{"compound": "Sr2Mg2SiGe", "space_group": "P2_1/m", "method": "r²SCAN", "density of states within about 0.4 eV of the Fermi level [states/eV per atom]": 0.083}
{"compound": "ordered Ti0.5Zr0.5N", "space_group": "C2/m", "method": "GGA-PBEsol", "density of states within about 0.4 eV of the Fermi level [states/eV per atom]": 0.384}
{"compound": "VCrGaC (vanadium chromium gallium carbide)", "space_group": "P-3m1", "method": "OFR2", "density of states within about 0.4 eV of the Fermi level [states/eV per atom]": 0.705}
{"compound": "Sr2NiTaO6 (strontium nickel tantalum oxide)", "space_group": "Fm-3m", "system": "no spin", "method": "LDA+U", "density of states within about 0.4 eV of the Fermi level [states/eV per atom]": 0.299}
{"compound": "CrAu2", "space_group": "Pnma", "system": "at 3 GPa", "method": "GGA-PBEsol", "density of states within about 0.4 eV of the Fermi level [states/eV per atom]": 0.672, "largest spin moment on one atom [μB]": 3.373}
{"compound": "La4Zn4Al3In", "space_group": "Pm", "system": "-0.75% uniaxial strain along [100]", "method": "GGA-PBEsol", "density of states within about 0.4 eV of the Fermi level [states/eV per atom]": 0.621, "energy relative to the unstrained cell [meV/atom]": 0.313, "uniaxial stress, positive in tension [GPa]": -0.612}
{"compound": "intermetallic Nb6MoRu", "space_group": "Pmmm", "method": "MS-PBEl", "density of states within about 0.4 eV of the Fermi level [states/eV per atom]": 0.736}
{"compound": "Al3P2As", "space_group": "C2/m", "system": "C2/m order", "method": "LAK", "density of states within about 0.4 eV of the Fermi level [states/eV per atom]": 0.267}
{"compound": "Ba4Co4SiGe3", "space_group": "I4mm", "system": "+1% biaxial strain in the (001) plane, other dimensions held", "method": "r²SCAN", "density of states within about 0.4 eV of the Fermi level [states/eV per atom]": 0.716, "energy relative to the unstrained cell [meV/atom]": 1.689, "mean in-plane stress, positive in tension [GPa]": 1.027}
{"compound": "LaFe3Ge2 (lanthanum iron germanide)", "space_group": "P6_3/mmc", "system": "spins ferromagnetic", "method": "r²SCAN", "density of states within about 0.4 eV of the Fermi level [states/eV per atom]": 0.635, "spin polarisation near the Fermi level [%]": -25.75, "largest spin moment on one atom [μB]": 2.794}
{"compound": "Sn3Si3P8", "space_group": "Pm", "method": "r²SCAN", "density of states within about 0.4 eV of the Fermi level [states/eV per atom]": 0.144}
{"compound": "Cu9In2Ge (copper indium germanide)", "space_group": "P4/mmm", "method": "SG4", "density of states within about 0.4 eV of the Fermi level [states/eV per atom]": 0.292}
{"compound": "Ti4S3SeTe4", "space_group": "P3m1", "method": "rev-vdW-DF2", "remark": "doubtful", "density of states within about 0.4 eV of the Fermi level [states/eV per atom]": 0.810}
{"compound": "intermetallic NbW2Mo8", "space_group": "C2/m", "method": "GGA-PBEsol", "density of states within about 0.4 eV of the Fermi level [states/eV per atom]": 0.551}
{"compound": "Fe5B2Si", "space_group": "I4/mcm", "system": "at 6 GPa", "method": "GGA-PBEsol", "density of states within about 0.4 eV of the Fermi level [states/eV per atom]": 0.924, "spin polarisation near the Fermi level [%]": -39.67, "largest spin moment on one atom [μB]": 1.806}
{"compound": "Ba2Nb5O9 (barium niobium oxide)", "space_group": "P4/mmm", "system": "+1.5% biaxial strain in the (100) plane", "method": "GGA-PBEsol", "density of states within about 0.4 eV of the Fermi level [states/eV per atom]": 0.217, "energy relative to the unstrained cell [meV/atom]": 7.543, "mean in-plane stress, positive in tension [GPa]": 5.990}